{"formula": "Li3SrNb4O12", "sg": "Im-3, no. 204", "xc": "r2SCAN-L", "near-Fermi-level density of states (DOS, window half-width ≈ 0.4 eV) [states/eV per atom]": 0.153}
{"formula": "In5AlP4As2", "sg": "Pm, no. 6", "case": "neutral Al-on-P antisite defect (Al_P) (site 4 of 4), 24-atom cell, from the pure elements", "xc": "PET-OMat-S (machine-learned potential)", "defect formation enthalpy ΔHf [eV]": 2.6}
{"formula": "ordered NaIn0.5Ga0.5Se2", "sg": "I-4, no. 82", "case": "(1 0 0) surface plane, 16.8 Å film", "xc": "HSE06 hybrid DFT", "average nearest-neighbor distance [Å]": 2.536, "distance between the top and bottom atomic planes of the slab [Å]": 16.42, "shortest interatomic distance d_min [Å]": 2.310}
{"formula": "RbO2F2", "sg": "C2/m, no. 12", "case": "(1 0 0) surface plane, 13.3 Å film", "xc": "GGA-PBEsol", "near-Fermi-level density of states (DOS, window half-width ≈ 0.2 eV) [states/eV per atom]": 0.245}
{"formula": "Sr2Rh4NiSb3", "sg": "P-4m2, no. 115", "case": "neutral Sr-on-Rh antisite defect (Sr_Rh) (site 3 of 3), 30-atom cell, from the pure elements", "xc": "HSE06 hybrid DFT", "remark": "doubtful: it includes the strain energy of another functional's geometry", "defect formation enthalpy ΔHf [eV]": 1.5}
{"formula": "GeSi2", "sg": "Pm", "case": "Sb substituting for Si (site 4 of 8), 1 in 16", "xc": "optB88-vdW", "calculated widest band gap in the vicinity of the Fermi level [eV]": 0.453, "calculated E_LUMO − E_HOMO [eV]": 0.000}
{"formula": "Ti6Sn2O", "sg": "P-3m1", "case": "(0001) surface, 9.4 Å film", "xc": "r2SCAN meta-GGA", "specific surface energy [J/m²]": 2.0}
{"formula": "tetragonal SrMoO4", "case": "Re incorporated on the Sr sublattice (Re_Sr), 1 in 4", "xc": "HSE06 hybrid DFT", "substitution energy [eV]": 9.6}
{"formula": "alpha-rhombohedral B", "case": "substitutional O (O_B) (7-fold site), 1 in 48", "xc": "DFT-LDA", "remark": "doubtful: the moment doesn't fit the electron count, so bands are partly filled on this k-mesh", "calculated widest band gap in the vicinity of the Fermi level [eV]": 0.419, "calculated E_LUMO − E_HOMO [eV]": 0.000, "experimental value": "undoped B (phase not stated): band gap 1.55 eV (298 K)"}
{"formula": "Cd2HgS3", "sg": "Cmc21", "case": "(100) surface, 18.6 Å film", "xc": "HSE06 hybrid DFT", "specific surface energy [J/m²]": 0.4}
{"formula": "In4Au8Bi3Sb", "sg": "Fmm2, no. 42", "xc": "GGA-PBEsol", "ΔHf [eV/atom]": -0.1}
{"formula": "Ag2GaAl4", "sg": "R-3m, no. 166", "case": "Pb incorporated on the Ag sublattice (Pb_Ag), 1 in 8", "xc": "r2SCAN+SOC", "near-Fermi-level density of states (DOS, window half-width ≈ 0.4 eV) [states/eV per atom]": 0.304}
{"formula": "Ba2SrAlO", "sg": "P4/mmm, no. 123", "xc": "DFT-LDA", "average volume per atom [Å3/atom]": 29}
{"formula": "V2Fe3Al", "sg": "P4/mmm, no. 123", "case": "(1 1 0) surface plane, 8.0 Å film", "xc": "GGA-PBEsol", "calculated band gap [eV]": 0.0}
{"formula": "SnO2", "sg": "Fd-3m", "case": "(001) surface, 8.9 Å film", "xc": "DFT-LDA", "E_vac − E_CBM [eV]": 5.5, "experimental value": "SnO2 (P42/mnm): electron affinity 4.8 eV"}
{"formula": "CaMnNiP2", "sg": "I-4m2, no. 119", "case": "(1 0 0) surface plane, 7.5 Å film", "xc": "GGA-PBEsol", "average nearest-neighbor distance [Å]": 2.345, "distance between the top and bottom atomic planes of the slab [Å]": 5.871, "shortest interatomic distance d_min [Å]": 2.145}
{"formula": "RbYTl2Cl6", "sg": "R3, no. 146", "case": "neutral Cu in an interstitial position (Cu_i), 30-atom cell", "xc": "GGA-PBEsol", "maximum change in position of a host atom [Å]": 1.562}
{"formula": "In6PAs5", "sg": "R3", "case": "neutral O interstitial, 24-atom cell, from the pure elements", "xc": "DFT-LDA", "remark": "doubtful: it includes the strain energy of another functional's geometry", "defect formation enthalpy ΔHf [eV]": -2.0}
{"formula": "Y2Fe3Si", "sg": "P63/mmc, no. 194", "case": "(10-10) surface plane, 8.8 Å film", "xc": "HSE06 hybrid DFT", "remark": "doubtful", "electron work function [eV]": 2.8}
{"formula": "Ta3W2Mo", "sg": "P3m1, no. 156", "xc": "GGA-PBEsol", "average volume per atom [Å3/atom]": 16}
{"formula": "Zr3Au2Zn4", "sg": "C2/m, no. 12", "xc": "PET-OMat-S (machine-learned potential)", "bulk modulus [GPa]": 109}
{"formula": "CsNaTlBi", "sg": "R3m, no. 160", "xc": "HSEsol", "calculated widest band gap in the vicinity of the Fermi level [eV]": 0.801, "calculated E_LUMO − E_HOMO [eV]": 0.801}
{"formula": "W4Re3MoSn4", "sg": "Amm2", "xc": "r2SCAN meta-GGA", "near-Fermi-level density of states (DOS, window half-width ≈ 0.4 eV) [states/eV per atom]": 0.382, "ΔE_mix vs. I4/mmm WMoSn and I4/mmm WReSn [meV atom⁻¹]": -7.221}
{"formula": "RhPt2Pd8", "sg": "C2/m, no. 12", "case": "(0 0 1) surface plane, 17.7 Å film", "xc": "BLYP", "near-Fermi-level density of states (DOS, window half-width ≈ 0.2 eV) [states/eV per atom]": 1.995}